[HSE06@PBE] GaB5N3P3 in P-6m2, at 0.5 GPa: calculated band gap = 0.93 eV
[PET-OMAD-S (machine-learned potential)] ordered Sn0.125Si0.875C in R3m, no. 160: volume = 11.0 Å³/atom
[GGA-PBEsol] SnHfO4 in P-421m, -3% uniaxial strain along [110]: volume = 12.1 Å³/atom
[GGA-PBE] Mg4SrBaP4 in P-3m1, no. 164: hole mass (harmonic mean over directions) = 0.338 m_e
[vdW-DF2] perovskite NaSbO3, started as Pna21 (remark: doubtful: it includes the strain energy of another functional's geometry): energy relative to the Pnma structure = -0.07 meV/atom
[r2SCAN+rVV10] InScN2 in P4/mmm: volume = 12.0 Å³/atom
[MACE-MPA-0 (machine-learned potential)] Ti2TaCo6Al3 in Pmm2: bulk modulus = 176 GPa
[r²SCAN] Ca2TiSnO6 in P4/mmm (remark: doubtful: it includes the strain energy of another functional's geometry): formation energy = -2.89 eV/atom